With r²SCAN, we obtain for ordered In1.5Al0.5NAs (Cm) an average nearest-neighbor distance at the 2-coordinate Al site of 1.913 angstrom.